Formula & Space group & Case & Functional & Remark & Result \\
\hline
WGeSi & Cm & Sb substituting for Ge (site 3 of 5), 20% Sb & optB88-vdW & - & density of states within about 0.4 eV of the Fermi level 0.217 states/eV per atom \\
orthorhombic Cu$_{3}$ZnO$_{4}$ & Pmmm & - & DFT-PBE & - & density of states within about 0.4 eV of the Fermi level 0.699 states/eV per atom \\
rhombohedral SnCdTe$_{2}$ & R$\bar{3}$m & $\mathrm{V_{Cd}}^{0}$ center, 28-atom cell & DFT-PBEsol & doubtful & density of states within about 0.4 eV of the Fermi level 0.312 states/eV per atom \\
monoclinic Ni$_{2}$Pt$_{2}$GeSi$_{3}$ & Pm & - & revTPSS & - & density of states within about 0.4 eV of the Fermi level 0.307 states/eV per atom \\
tetragonal MgTi$_{2}$O$_{4}$ & I4$_{1}$/amd & $\mathrm{V_{Mg}}^{0}$ center, 28-atom cell & GFN1-xTB (tight binding) & - & density of states within about 0.4 eV of the Fermi level 0.817 states/eV per atom \\
LiPd2Sn & Fm-3m & Fe substituting for Pd, 1 in 16 & DFT-r2SCAN & - & density of states within about 0.4 eV of the Fermi level 0.385 states/eV per atom; spin polarisation near the Fermi level -4.26 %; net spin moment of the cell 1.945 μB; largest spin moment on one atom 2.547 μB \\
tetragonal ThAsTe & P4/nmm & - & DFT (LDA) & - & density of states within about 0.4 eV of the Fermi level 0.298 states/eV per atom \\
rhombohedral Ni$_{4}$AuCuSn$_{2}$ & R$\bar{3}$m & $\mathrm{Fe_{Ni}}$ center (next to 3 Au, 1 Cu, 6 Ni and 4 Sn), 1 in 16 & DFT-r2SCAN & - & density of states within about 0.4 eV of the Fermi level 0.517 states/eV per atom; spin polarisation near the Fermi level -6.45 %; net spin moment of the cell 2.725 μB; largest spin moment on one atom 2.572 μB \\
Si3CGe2 & P3m1 & - & SCAN & - & density of states within about 0.4 eV of the Fermi level 0.112 states/eV per atom \\
MgAgAs-type YAuPb & - & $\mathrm{Au_{Y}}^{0}$ center, 24-atom cell & WC & - & density of states within about 0.4 eV of the Fermi level 0.304 states/eV per atom \\
tetragonal Ta$_{5}$As$_{4}$ & I4/m & $\mathrm{V_{As}}^{0}$ center, 27-atom cell & DFT-PBE & - & density of states within about 0.4 eV of the Fermi level 0.394 states/eV per atom \\
murdochite-type Ni$_{6}$MnO$_{8}$ & - & - & DFT-PBE & not the ground state & density of states within about 0.4 eV of the Fermi level 0.479 states/eV per atom; spin polarisation near the Fermi level -12.94 %; largest spin moment on one atom 2.739 μB \\
Ga4As3Bi & Pmm2 & Si substituting for As (site 1 of 2), 16.7% Si & DFT-r2SCAN & - & density of states within about 0.4 eV of the Fermi level 0.141 states/eV per atom \\
trigonal NbW$_{3}$S$_{7}$Se & P3m1 & $\mathrm{As_{S}}$ center (site 1 of 7), 1 in 21 & GFN1-xTB (tight binding) & doubtful: the average over energy may be far from the value at the Fermi level itself, and can even change the other way & density of states within about 0.4 eV of the Fermi level 0.379 states/eV per atom \\
trigonal Sn$_{2}$Ge$_{3}$Si$_{7}$ & P3m1 & - & DFT-r2SCAN & - & density of states within about 0.4 eV of the Fermi level 0.088 states/eV per atom \\
rhombohedral SrZrAs$_{2}$ & R$\bar{3}$m & $\mathrm{Zr_{Sr}}^{0}$ center, 28-atom cell & DFT-PBEsol & - & density of states within about 0.4 eV of the Fermi level 0.255 states/eV per atom \\